First-principles data

PW6B95-D3(BJ)//ωB97X-D3(BJ) gives the reaction of Ti(CH₃)Cl₃ with SiHCl₃ to form Ti(SiCl₃)Cl₃ and CH₄ in the gas phase (remark: not checked against measurements) an activation enthalpy at 298 K (from separated reactants, singlet path) of 111.0 kJ/mol.
HSE06 on r²SCAN geometries gives an O atom (bonded to 3 In and 1 Zn at 2.05 to 2.34 Å) in amorphous oxide of In and Zn in the atomic ratio 5:1 (pristine structure from quench run 5) (remark: such values missed their lab check; a learned potential made the glass) a quadrupole coupling C_Q of ¹⁷O of 3.66 MHz.
PBEsol ΔSCF on r²SCAN+rVV10 geometries gives a C atom (bonded to 3 H and F) of intact adsorbed CH3F on bare (100) face of TiN (adsorbed at an areal density of 0.86/nm²) (remark: its lab check passed, but had no case like this; the hole is probably overscreened in this small cell) a core-level C 1s binding energy (from the Fermi level, calibrated to one measured line) of 287.87 eV.
r2SCAN meta-GGA predicts that an In DB (neighbors: 2 P, 1 O) near the Al₂O₃/InP(001) interface (In-terminated InP) (0.4 Å into the InP from interface 2, the lower cation-terminated (001) face of InP against Al2O3, total charge 0, reaction: among the atoms of In-H + HF, a step that breaks In-H, In-F, In-F and O-H and forms In-F and H-H) (remark: one path at one site in one model; a more direct path may be much lower; only H's modes are counted, with one too many at the saddle; not checked against measurements) has a zero-point correction to the forward barrier (with hydrogen) of -0.104 eV, a zero-point correction to the forward barrier (with deuterium) of -0.074 eV, a zero-point correction to the reverse barrier (with hydrogen) of -0.008 eV, a zero-point correction to the reverse barrier (with deuterium) of -0.006 eV, a zero-point correction to the reaction energy (with hydrogen) of -0.096 eV and a zero-point correction to the reaction energy (with deuterium) of -0.068 eV.